DFT results

Compound; Symmetry; System; Theory; Remark; Result
orthorhombic Si3Ge2Sn; Imm2, orthorhombic; -; DFT-PBEsol; doubtful: the gap is so narrow that the bands may be inverted; conduction-band effective mass 0.26 m₀
monoclinic Mo4SSe7; Pm, monoclinic; Sb substituting for Se (site 5 of 7), site fraction 1/14; DFT (LDA); doubtful: the moment doesn't fit the electron count, so bands are partly filled on this k-mesh; "calculated largest E_g near the Fermi energy 0.693 eV; calculated E_LUMO − E_HOMO 0.000 eV"
cubic GaP; -; neutral Ga-on-P antisite, 32 atoms/cell; DFT-PBE; doubtful: the moment doesn't fit the electron count, so bands are partly filled on this k-mesh; "cell spin magnetic moment 0.889 μB; largest atomic spin magnetic moment 0.335 μB"
tetragonal Cu2SrSb2; P4/nmm, tetragonal; neutral Cu-on-Sb antisite (5-fold site), 30-atom cell, μ_i = μ_i(pure element); DFT-PBE; -; energy of formation 1.59 eV